DFT results

| Formula | Case | Theory | Remark | ΔE of reaction with adsorbates at infinite separation [eV] |
|---|---|---|---|---|
| decomposition of surface-bound CH3C(CH2)(CH3)N to surface-bound CH3C(CH2)CH3 and N on Si-terminated Mo3Si(110) bearing an N precoverage of 14.8 per nm² | 1.35 nm² of surface per periodic cell | optB88-vdW//rev-vdW-DF2 | not checked against measurements; the surface itself rearranges; the layer rearranges into a lower form than its reference; the layer has a lower arrangement that the search missed; may include a further rebuilding of the surface | 1.52 |